[PBEsol] cubic TaRuFe4 (F-43m) (remark: without LO-TO splitting): highest-frequency Γ mode without LO–TO splitting = 398 cm^-1
[PBEsol] Zr6AlO (R-3): formation enthalpy = -0.8 eV per atom
[r2SCAN] orthorhombic RaMg2SeS2 (Immm): formation enthalpy = -1.8 eV per atom
[mBEEF] hexagonal ordered Mg0.5Zn1.5Ni (P6/mmm), cell parameters taken from MgPd2Zn3: density of states within about 0.2 eV of the Fermi energy = 0.431 states/eV per atom, maximum spin magnetic moment on a single atom = 0.000 Bohr magnetons
[WC] orthorhombic Cr4N (Cmmm), under 5 GPa: atomic volume = 10 Å³ per atom
[SCAN] BaSr3H4As4 (Imm2): atomic volume = 25 Å³ per atom
[r2SCAN] tetragonal Al2GeO (I-42d): density of states within about 0.2 eV of the Fermi energy = 0.056 states/eV per atom
[r2SCAN+SOC] tetragonal YHfRuAg (P4mm): atomic volume = 20 Å³ per atom
[r2SCAN] orthorhombic ordered W0.75Mo0.25 (Pmm2) (remark: doubtful): density of states within about 0.2 eV of the Fermi energy = 0.324 states/eV per atom
[r2SCAN] Al3PAsSb (C222): unit cell dimension a = 5.774 Å, lattice parameter b = 17.32 Å, c lattice constant = 5.775 Å, theoretical density = 3.550 g/cm3, mean nearest-neighbor separation = 2.458 Å, distance from antimony to the closest atom in its first coordination shell = 2.611 Å
[vdW-DF-cx] rock-salt BeTe: calculated E_gap = 0.0 eV [experiment: BeTe (zinc blende, F-43m): band gap 2.8 eV (300 K, indirect, optical reflection)]
[r2SCAN] Sc2InYN4 (Cmmm) (remark: doubtful: two programs disagree under PBEsol): hole conductivity effective mass (directional harmonic mean) = 0.473 mₑ
[PBEsol] tetragonal SrAl2Te4 (P4/nbm) (remark: without LO-TO splitting): highest-frequency Γ mode without LO–TO splitting = 360 cm^-1
[rMS-RPBEl] orthorhombic BeCdSeTe (Pmm2), uniaxial strain ε = +1.5% along [001]: calculated E_gap = 1.2 eV
[HSE06] SnGe4Se6 (C2/m): atomic volume = 25 Å³ per atom
[rigid-ion Morse (force field)] monoclinic SrAl4O7 (C2/c), ε = +2% along [010], all other strain components zero: E_strained − E_unstrained = 2.754 meV per atom, uniaxial normal stress (compression negative) = 3.505 GPa